First-principles data

We ran DFT-r2SCAN on a self-localized hole in Bi5O7(NO3) (P21/c, #14) and found that its energy gain of the trapped state over the delocalized state is 0.62 eV, its Et − Ev is 1.43 eV and its lattice deformation energy is 0.81 eV.